Calculated properties

HfPtPd2Te8 in P3m1, no. 156, neutral tellurium vacancy (V_{Te}) (site 7 of 8), supercell size: 36 atoms
functional: r2SCAN meta-GGA
DOS within ~0.4 eV of E_F: 0.428 states/eV per atom

Zr2Ta3C5 in R-3m, no. 166, oxygen-on-carbon substitution (O_{C}) (site 3 of 3), x_O = 20%
functional: optB88-vdW
DOS within ~0.4 eV of E_F: 0.388 states/eV per atom

VNbCSn in P-3m1, no. 164
functional: r2SCAN+rVV10
DOS within ~0.4 eV of E_F: 0.586 states/eV per atom

MnFeGa in I4mm, neutral Fe-on-Mn antisite, 27-atom cell
functional: DFT (PBEsol)
remark: doubtful: the cells may be in different spin or electronic states, so their differences needn't come from the stated change
DOS within ~0.4 eV of E_F: 0.814 states/eV per atom
spin polarisation near the Fermi level: -3.01 %
total spin magnetic moment of the cell: 0.216 μB

HfV3Ga2N2 in P3m1, P substituting for N (next to 3 Hf and 3 V), 1 in 8
functional: HSE06 hybrid DFT
DOS within ~0.4 eV of E_F: 0.312 states/eV per atom

AlB2 in P6/mmm, no. 191, hafnium-on-aluminum substitution (Hf_{Al}), 1 of 18 replaced
functional: DFT (PBEsol)
DOS within ~0.4 eV of E_F: 0.116 states/eV per atom

Co2PdPtNi5 in Cm, no. 8
functional: BLYP
DOS within ~0.4 eV of E_F: 1.327 states/eV per atom
spin polarisation near the Fermi level: -64.07 %
largest local magnetic moment (spin contribution): 1.796 μB

Nb2Se3Te in P-6m2, no. 187
functional: EV93
DOS within ~0.4 eV of E_F: 0.789 states/eV per atom

Hf2NbTe6, isolated sheet
functional: v2-sregTM
DOS within ~0.4 eV of E_F: 0.500 states/eV per atom

B2 PdCu in Pm-3m, no. 221, lead-on-palladium substitution (Pb_{Pd}), 1 of 16 replaced
functional: r2SCAN+SOC
remark: doubtful
DOS within ~0.4 eV of E_F: 0.509 states/eV per atom

Pd3Al in Pm-3m
functional: mBEEF
DOS within ~0.4 eV of E_F: 0.681 states/eV per atom

Ba2MgPd4In3 in C222, Sr substituting for Ba, 1 in 6
functional: r2SCAN meta-GGA
DOS within ~0.4 eV of E_F: 0.500 states/eV per atom

La2Rh3Ge in P6_3/mmc, no. 194, neutral germanium vacancy (V_{Ge}), supercell size: 36 atoms
functional: r2SCAN meta-GGA
DOS within ~0.4 eV of E_F: 0.599 states/eV per atom

Fe3Al2Ge in P6_3/mmc, no. 194
functional: MS-PBEl
DOS within ~0.4 eV of E_F: 0.421 states/eV per atom
spin polarisation near the Fermi level: -34.77 %
largest local magnetic moment (spin contribution): 1.776 μB

CaRuIrSi2 in I-4m2, no. 119, neutral iridium vacancy (V_{Ir}), supercell size: 25 atoms
functional: r2SCAN-L
DOS within ~0.4 eV of E_F: 0.483 states/eV per atom

TiMo2S6 in Cm, V substituting for Mo (site 2 of 2), 1 in 6
functional: rVV10
DOS within ~0.4 eV of E_F: 0.456 states/eV per atom
spin polarisation near the Fermi level: 2.00 %
total spin magnetic moment of the cell: 1.144 μB
largest local magnetic moment (spin contribution): 0.544 μB

TaMo3Se7Te in P3m1, no. 156, neutral molybdenum vacancy (V_{Mo}) (site 1 of 3), supercell size: 36 atoms
functional: HSE06 hybrid DFT
DOS within ~0.4 eV of E_F: 0.299 states/eV per atom

Ir2CoPt in P4mm, no. 99, palladium-on-cobalt substitution (Pd_{Co}), 1 of 8 replaced
functional: DFT (PBEsol)
DOS within ~0.4 eV of E_F: 1.173 states/eV per atom
spin polarisation near the Fermi level: -13.51 %
total spin magnetic moment of the cell: 10.4 μB
largest local magnetic moment (spin contribution): 1.532 μB

BaYCu2Ge2 in P-3m1, no. 164, neutral oxygen interstitial (O_{i}), supercell size: 24 atoms
functional: HLE17
DOS within ~0.4 eV of E_F: 0.391 states/eV per atom

MnAl6 in Cmcm, no. 63, nickel-on-manganese substitution (Ni_{Mn}), 1 of 4 replaced
functional: HSE06 hybrid DFT
DOS within ~0.4 eV of E_F: 0.233 states/eV per atom

TiMo2Ge6 in C222, no. 21, arsenic-on-germanium substitution (As_{Ge}) (next to 5 Ge, 2 Mo and 3 Ti), 1 of 24 replaced
functional: r2SCAN+rVV10
DOS within ~0.4 eV of E_F: 0.377 states/eV per atom

Y2RhPd in P4/mmm, no. 123, lithium-on-palladium substitution (Li_{Pd}), 1 of 8 replaced
functional: r2SCAN meta-GGA
DOS within ~0.4 eV of E_F: 0.550 states/eV per atom

PtPdSi in P4/nmm, no. 129
functional: MGGAC
DOS within ~0.4 eV of E_F: 0.198 states/eV per atom

Ba6IrPtAu2 in R3, neutral Ba vacancy (site 1 of 2), 30-atom cell
functional: DFT (PBEsol)
DOS within ~0.4 eV of E_F: 0.639 states/eV per atom